Calculated properties

intermetallic CoNi2Pt (#119) by r2SCAN -> states at the Fermi level per eV per atom of its element (Co 3d) 1.10, states at the Fermi level per eV per atom of its element (Ni 3d) 1.09, states at the Fermi level per eV per atom of its element (Pt 5d) 0.37
intermetallic Zr2Mo3Ir (#194) by r2SCAN -> interband ε2 (0.5 eV) 77, interband ε2 (0.75 eV) 65, interband ε2 (1 eV) 53, interband ε2 (1.25 eV) 47, interband ε2 (1.5 eV) 36, interband ε2 (2 eV) 30
Ba2Mg4InGe3 (barium magnesium indium germanide) (#115) by r2SCAN -> quadrupole coupling size (In) 424 MHz, highest NQR line (In) 70.7 MHz
Chevrel-phase BiMo6Se8 by r2SCAN -> states at the Fermi level 0.47 per eV per atom
Mg2BN2Br (#15) by r2SCAN -> bulk over shear modulus 2.40, longitudinal sound speed 6.22 km/s, transverse sound speed 3.22 km/s, mean sound speed 3.60 km/s, Debye temperature 431 K, minimum lattice thermal conductivity 1.1 W/(m K)
Sc2NiGe3 (scandium nickel germanide) (#8) by r2SCAN (remark: metallic, and in good metals electrons carry most of the heat) -> bulk over shear modulus 2.42, longitudinal sound speed 5.18 km/s, transverse sound speed 2.67 km/s, mean sound speed 2.99 km/s, Debye temperature 348 K, minimum lattice thermal conductivity 0.89 W/(m K)
intermetallic YRhAgIn (#216) by r2SCAN -> states at the Fermi level per eV per atom of its element (Y 4d) 0.63, states at the Fermi level per eV per atom of its element (Rh 4d) 0.68, states at the Fermi level per eV per atom of its element (Ag 4d) 0.074, states at the Fermi level per eV per atom of its element (In 5s) 0.051, states at the Fermi level per eV per atom of its element (In 5p) 0.58
SrRhF5 (C2/c) by r²SCAN + spin-orbit coupling -> valence split off energy 0.14 eV, valence spin splitting 0.00 meV, valence spin splitting coefficient α 0.00 eV Å, conduction spin splitting 0.00 meV, conduction spin splitting coefficient α 0.00 eV Å
ordered Cd0.75Zn0.25Te (#215) by GW (G₀W₀@r²SCAN) -> theoretical band gap 1.89 eV
intermetallic ZrMo (#74) by r2SCAN -> unscreened plasma energy of free electrons 5.32 eV, least unscreened plasma energy over polarisations 4.42 eV, lowest plasmon 11.06 eV, sunlight absorbed by an opaque piece 38 %, daylight through a 10 nm film 17 %, width of hyperbolic range 0.00 eV
SrIr2Si2 (strontium iridium silicide) (#139) by r2SCAN -> shear modulus 92.0 GPa, Young's modulus 218 GPa, Poisson ratio 0.18, density 9.84 g/cm³, hydrostatic bulk modulus 103 GPa, universal anisotropy index 0.81
Ba2CeCu2Te5 (barium cerium copper telluride) (#12) by r²SCAN+rVV10 -> magnetic moment 0.00 μB/atom